DFT results

Q: What does r²SCAN+rVV10 give for Ti2VTeSe4 (No. 2)?
A: The ρ is 5.61 g/cm^3, the E_compound − E_competing phases is 14 meV/atom, the cohesive energy of the solid is 4.67 eV per atom and the electronic DOS g(EF) is 0.30 per eV per atom.

Q: What does r²SCAN+rVV10 give for Zn2SnSb2(510) (No. 12)?
A: The E_vac − EF is 4.25 eV.